Computed values

Crystal  Case  Method  Maximum restoring force on the departing fragment [eV/Å]  Fragment rise at F_max [Å]
Si(111) surface capped with one H per outermost atom and then modified by adding HF at an areal density of 5.2 nm⁻²  recoil ejection of SiF3 from the surface, kick along the outward normal to the group SiF3 as a whole, which has 1 Si-Si bond to the surface and whose Si lies 1.13 Å below the highest atom, 1.15 nm² cell at 0 K, one trajectory after a recoil of 6.271 eV, the departing fragment being the kicked atoms with any ligands that hung on them, less any that have broken away  r2SCAN molecular dynamics  2.21  2.55